{"compound": "AlGaSb2", "space_group": "No. 115", "method": "hybrid DFT (HSE06)", "computed band gap Eg [eV]": 1.01}
{"compound": "TaSiC2", "space_group": "R3m", "method": "DFT (r2SCAN)", "computed band gap Eg [eV]": 0.00}
{"compound": "IrAsSe", "space_group": "No. 198", "method": "DFT (LDA)", "computed band gap Eg [eV]": 1.17}
{"compound": "cubic perovskite CsCaF3", "space_group": "Pm-3m", "method": "optB88-vdW", "computed band gap Eg [eV]": 7.11}